{"formula": "aluminum nitride", "case": "Ca–Ge complex (Ca_Al–Ge_Al), charge +1, spin 1/2, about C1 symmetry, nucleus: Al with 4 N at 1.86 to 1.90 Å, 1.9 Å from the atom with the most spin, the lower in isotropic coupling's size of 2 such", "xc": "r2SCAN on HSE06 geometries", "²⁷Al quadrupolar coupling constant [MHz]": 5.74, "∫(ρ↑ − ρ↓) dV over the atom's Voronoi cell [electrons]": -0.006}
{"formula": "sapphire (alumina)", "case": "Os on the Al site, charge +3, spin 1, about C1 symmetry, nucleus: Al with 6 O at 1.78 to 2.17 Å, 2.92 Å from the atom with the most spin", "xc": "DD-PBE0 on HSE06 geometries", "²⁷Al quadrupolar coupling constant [MHz]": -4.88, "∫(ρ↑ − ρ↓) dV over the atom's Voronoi cell [electrons]": 0.004}